- rhombohedral BaSr<sub>2</sub>Lu<sub>4</sub>O<sub>9</sub> in R32: BEEF-vdW (remark: doubtful: it includes the strain energy of another functional's geometry) energy of mixing from Ba3Lu4O9 and Sr3Lu4O9 in the R32 structure -4.448 meV/atom
- rhombohedral Ba<sub>2</sub>SrLu<sub>4</sub>O<sub>9</sub> in R32: DFT-PBEsol energy of mixing from Ba3Lu4O9 and Sr3Lu4O9 in the R32 structure 12.28 meV/atom